Simulation summary

Formula & Case & Functional & Remark & Arrhenius activation energy E_a with the adsorbed state as initial state, T = 250 °C [eV] & lg(k/s⁻¹) for the reaction starting from the adsorbed state, 250 °C & log10(k_−1/s⁻¹) for the reverse step at 250 °C & log10 of the reactive sticking coefficient at 250 °C \\
\hline
a-SiO2 slab with 4.1 surface OH per nm² & reaction O-H* + Hf(NO3)4 → O-Hf(NO3)3* + HNO3, 1.45 nm² cell, gas at 10 Pa & transition-state theory on ωB97M-V//r2SCAN+rVV10 & r2SCAN+rVV10 missed its lab check on sticking probabilities; one patch of a glass that a learned potential made; the slab has a lower form & 1.07 & 4.2 & 8.6 & -2.0 \\